{"compound": "Ga2 Mg2 S2 Se3", "space_group": "P3̄m1", "method": "optPBE-vdW", "average volume per atom [Å³ per atom]": 23}
{"compound": "Cd1 Se1", "space_group": "P4₂/mnm", "system": "+1.5% biaxial strain in the (100) plane", "method": "PBE0", "computed bandgap [eV]": 2.0, "experiment": "unstrained Cd1 Se1 (phase not stated): band gap = 1.73 eV (bulk macrocrystals)"}
{"compound": "Ni2Cu3", "space_group": "P-3m1", "method": "PBEsol", "average volume per atom [Å³ per atom]": 12}
{"compound": "ordered Cd₀.₂₅Hg₀.₇₅S₀.₅Te₀.₅", "space_group": "R3m", "method": "PBEsol", "ΔHf [eV/atom]": -0.2}
{"compound": "Al1 Cu1 Ga4 Te8", "space_group": "P4̄2m", "system": "+3% uniaxial strain along [001]", "method": "r2SCAN", "average volume per atom [Å³ per atom]": 31}
{"compound": "ZrFe2Ge", "space_group": "Fm-3m", "method": "r2SCAN", "density [g/cm³]": 8.606, "average nearest-neighbour interatomic distance [Å]": 2.585, "lattice parameter a [Å]": 5.969, "mean Zr-site bond distance (CN = 8) [Å]": 2.585}
{"compound": "ordered Ga₀.₅Al₀.₅Sb₀.₆₂₅As₀.₃₇₅", "space_group": "P3m1", "system": "-1.5% biaxial strain in the (11-20) plane", "method": "PBEsol", "computed bandgap [eV]": 0.0}
{"compound": "Ca1 Cu1 Ge2 Zn1", "space_group": "I4̄m2", "method": "HSE06", "average volume per atom [Å³ per atom]": 18}
{"compound": "Ba1 S4 Ti1", "space_group": "C2/c", "system": "+2% biaxial strain in the (100) plane", "method": "PBEsol", "remark": "doubtful", "orientationally averaged effective hole mass (harmonic average) [m0]": 0.989}
{"compound": "Ba3 O9 Ti2 Zr1", "space_group": "Amm2", "system": "+0.5% biaxial strain in the (001) plane", "method": "PBEsol", "electron effective mass [m0]": 0.68}
{"compound": "SrMg6Al2", "space_group": "P4/mmm", "system": "-0.75% biaxial strain in the (001) plane", "method": "PBEsol", "remark": "doubtful", "DOS within ~0.2 eV of EF [states/eV per atom]": 0.392}
{"compound": "alpha-Bi₂SeO₅", "space_group": "Aem2", "method": "HSE06+D3(BJ)", "computed smallest direct gap [eV]": 4.104, "orientationally averaged effective hole mass (harmonic average) [m0]": 1.845}